Computed values

compound  symmetry  system  functional  remark  result
SOCl2 adsorbed on bare Ir(111)  -  coverage 0.98 per nm², reacted: split into SO (on Ir) and 2 × Cl (on Ir), 2 S-Cl bonds opened  rev-vdW-DF2  the same calculation in r2SCAN+rVV10 missed its lab check  reactive adsorption energy from the gas (negative if exothermic) -4.32 eV
amorphous-phase Ga2O3  -  O atom (bonded to 3 Ga; 3.79 Å from the defect) (the lower in coupling of 2 such) at interstitial H (charge -1; as H on metal; nearest metals Ga at 1.6 Å, Ga at 2.0 Å, Ga at 2.7 Å, Ga at 2.8 Å and Ga at 3.2 Å)  LAK on r2SCAN geometries  such values missed their lab check; a learned potential made the glass; usually not the lowest form at this charge  quadrupole coupling C_Q of ¹⁷O 4.85 MHz
a-Al2O3 slab with 7.2 surface OH per nm²  -  reaction TiCl4 → TiCl3* + Cl*, 1.11 nm² cell  HSE06-D3(BJ)//r2SCAN+rVV10  not checked against measurements; one patch of a glass that a learned potential made; other bonds change too; the slab has a lower form  reaction energy (from the separated reactants to the adsorbed products) -1.49 eV
amorphous SiO_x (x = 1.75) in a supercell of composition Si40O70  -  reaction Si-O + H2O → Si-OH + H-O of one molecule with one Si-O bond, at one 1.63 Å bond picked as typical, with the attacked Si bonded to 4 O, and the leaving O to 2 Si at an angle of 139° to the bond  PBE0-D3(BJ) on r2SCAN+rVV10 geometries  not checked against measurements; the glass is a bond-switching model  energy of the molecule beside the bond before it reacts (relative to the free gas and the empty glass) -0.52 eV
reaction CH2NH2* → CH2* + NH2* on Si/Ti-terminated C54-TiSi2(131) (axes a < b < c)  -  -  rev-vdW-DF2  -  C-N distance in the transition state (breaking bond) 1.98 Å; magnitude of the transition state's imaginary frequency (rigid slab) 445 cm-1; net Bader charge on the adsorbate in the transition state -1.02 e; zero-point correction to the forward barrier -0.14 eV
Ti at the Σ5 (210)[001] symmetric tilt grain boundary in fcc Cu  -  1.17 solute atoms per nm²  PBEsol  the same calculation in r2SCAN missed its lab check  segregation energy from its most stable site in bulk Cu (negative if bound) (most stable site) -0.39 eV
OH⁻ attack in aqueous solution that breaks the Si–Si bond of Si(OH)-Si at a (111)-type corner of a ten-atom silicon cage passivated with hydrogen  -  3 further explicit waters, etchant at 1 mol/L, direct path with no adduct  LC-ωPBE-D3(BJ)/SMD//B3LYP-D4  this method missed its lab check; the change with temperature is unreliable; a lower path may exist  log10 of the Eyring rate per bond in s⁻¹ (80 °C, 1 mol/L of etchant) -0.4
Mg at the coincidence interface of Cu(111) with N-terminated WC-type TaN(0001)  -  one solute atom per 0.66 nm², matched at 4:3 surface cells, rotated by 30°, TaN strained by -0.6% and -0.6%  r²SCAN  this method missed its lab check; an idealized interface, with no sites tried inside the TaN; the fracture surfaces are metastable  Rice-Wang change in the work of separation per solute atom (negative if embrittling) (solute on the Cu fracture surface) 0.55 eV; change in the work of separation per area (solute on the Cu fracture surface) 0.13 J/m²
amorphous InGaZnO4 surface with OH at an areal density of 6.9 nm⁻²  -  surface O atom (bonded to 2 Zn, and to Hf of the adsorbate; 0.2 Å below the adsorbate-free surface's top heavy atom) beside the adsorbed product of the step O-H* + O-HfCl3* → (O)2HfCl2* + HCl (earlier: HfCl4 binds at O-H and loses Cl as HCl), coverage 0.86 per nm²  r2SCAN+rVV10  one small patch, and a learned potential made the glass; the surface is metastable, as it has a lower form; the product may have lower forms  shortest bond length O-Zn 1.95 Å; longest bond length O-Zn 1.99 Å; bond length O-Hf (to the adsorbate) 1.93 Å
ZrCl4 on clean Pd(111)  -  coverage 0.95 per nm², intact  rev-vdW-DF2  the same calculation in r2SCAN+rVV10 missed its lab check  adsorption energy (negative if bound) -1.93 eV
layered hexagonal (held flat) AlN with La on 8.33% of the cation sites  -  clamped to the wurtzite phase's (0001) plane at -2% biaxial strain, one quasi-random Al44La4N48 cell  PBEsol  the same calculation in HSE06 missed its lab check  calculated band gap (counting any defect levels) 2.30 eV
Si(100)-(2×1), with one F on each dimer atom  -  etch step F2(g) → F (on a further Si and a further Si) + F (on a further Si), with the surface's Si-Si parted (the first reaction of F2 near the C-Si back bond of (*Si)CF3; once the site has reacted with 2 F2; C in place of the reacting Si atom), 1.18 nm² cell  HSE06-D3(BJ)//r2SCAN+rVV10  its k-points omit Γ, so the gap may be too wide  calculated gap of the thin slab with its surface states (before the step) 2.06 eV; highest occupied level of the slab (before the step, relative to vacuum) -7.23 eV; lowest unoccupied level of the slab (before the step, relative to vacuum) -5.17 eV; calculated gap of the thin slab with its surface states (with the products adsorbed) 1.31 eV
aqueous cleavage of the Si-O bond of Si(OSi(OH)3)2(OH)-OSi(OH)3 (a cluster model of SiO2) by water  -  3 further explicit waters, in pure water, associative path  r2SCAN-D4/SMD//B3LYP-D4  this method missed its lab check  Gibbs energy barrier at 25 °C (largest rise from the reactants or any minimum reached first) 78.3 kJ/mol; log10 of the Eyring rate per bond in s⁻¹ (25 °C, in pure water) -0.9
gas-phase ion-pair formation e⁻ + Rh(hfac)(cod) → Rh(cod)⁺ + hfac⁻ + e⁻  -  cod: 1,5-cyclooctadiene, hfac: hexafluoroacetylacetonato  ωB97M-V//ωB97X-D3(BJ)  not checked against measurements  thermochemical threshold energy at 0 K 6.65 eV
gaseous SnH(NMe2)  -  name: (dimethylamido)hydridotin  ωB97X-D3(BJ)  -  zero-point energy 2.405 eV
NiAl  Pm-3m  (3 3 -1) surface, unreconstructed, vicinal to (110), lowest-energy edge termination in PBEsol at midway chemical potentials, whose least coordinated atom is Al with 7 neighbours, with 0.5 more Al atoms per period than the crystal and its terraces would have  RPBE on rescaled PBEsol geometries  not checked against measurements  work function 4.45 eV
polar orthorhombic (Pca21) HfO2 with Al on 12.5% of the cation sites, Ge on 6.25% of the cation sites and compensating vacancies on 3.12% of the O sites  -  stress-free, one quasi-random Hf26Al4Ge2O62 cell  LDA  not checked against measurements; the polar phase is strongly distorted; uncertain, as one strain is very soft  Hill bulk modulus 204 GPa; Hill shear modulus 76 GPa
gaseous InFCl2  -  -  ωB97M-V//r2SCAN+rVV10  only r2SCAN+rVV10 has a lab check's verdict  dimerisation energy (per dimer, negative if bound) -2.08 eV
amorphous SiO2 with 4.1 Si-CH3 per nm²  -  reaction Ru(tmm)(CO)3 → Ru(tmm)(CO)2* + CO (Ru(tmm)(CO)3 = tricarbonyl(trimethylenemethane)ruthenium), 1.45 nm² cell  r2SCAN+rVV10  this method missed its lab check on barriers; may include the release of crowding strain; one patch of a glass that a learned potential made; the saddle may be that of another motion; the slab may have a lower form  activation barrier (from the adsorbed state) 1.92 eV; transition-state energy (relative to the separated reactants) 1.38 eV
gas-phase ion-pair formation e⁻ + Si(OH)2(OEt) → Si(OH)2⁺ + OEt⁻ + e⁻  -  -  CCSD(T)//ωB97X-D3(BJ)  not checked against measurements  thermochemical threshold energy at 0 K 10.34 eV
bare Mo(110) surface  -  Ru atom (in C8H10O2Ru; bonded to 6 C, and to 3 Mo of the surface) of the adsorbed product of the step Ru(dmbd)(CO)3 → Ru(dmbd)(CO)2* + CO* (dmbd = 2,3-dimethylbutadiene), coverage 0.89 per nm²  r2SCAN+rVV10  the product may have lower forms  shortest bond length Ru-C 2.02 Å; longest bond length Ru-C 2.24 Å; shortest bond length Ru-Mo (to the surface) 2.67 Å; longest bond length Ru-Mo (to the surface) 2.71 Å; height above the adsorbate-free surface's top heavy atom 2.1 Å
gallium mononitride  -  As substitutional on N (AsN), charge +1, 1 unpaired electron, no free-carrier scattering, averaged over directions  r2SCAN + T-matrix and Boltzmann transport  this method missed its lab check on dopants that give free carriers; the defect's scattering is probably a little low; leaves out scattering by the defect's spin or reorientation; rough, as it's largely extrapolated to long waves; rough, as its electronic state depends on the k-points; sensitive to a small gap between the defect's levels  lattice thermal conductivity at 300 K (1e21 defects/cm³) 27.9 W/(m K)
monoclinic HfO2  P21/c  Al on Hf's site, charge 0, spin 1/2, about C1 symmetry, nucleus: Hf with 7 O at 2.04 to 2.29 Å, 2.29 Å from the atom with the most spin  DD-PBE0 on HSE06 geometries  a lower, rearranged state exists  net spin on the atom (in its Voronoi cell) -0.011 electrons
the gas-phase reaction AlH2(NH2) → AlH + NH3  -  -  ωB97M(2)//PBE0-D3(BJ)  not checked against measurements; the program warned about an electronic state  activation enthalpy at 298 K (one step) 306.4 kJ/mol